{"formula": "TaIr2", "sg": "Cmmm", "xc": "DFT-r2SCAN", "G-modulus [GPa]": 150, "elastic modulus [GPa]": 390}
{"formula": "Sc2NiAs", "sg": "Pmmn, No. 59", "case": "(001) face, spin-paired calculation", "xc": "DFT-r2SCAN", "E_surf [J m⁻²]": 0.69}
{"formula": "Pb7PdTi16O40", "sg": "Amm2, No. 38", "xc": "r2SCANh", "atomic volume [Å³ per atom]": 13.9}
{"formula": "SrLa3Al4O12", "sg": "P4/mmm, No. 123", "xc": "DFT-r2SCAN", "total magnetic moment per atom [μ_B/atom]": 0.00}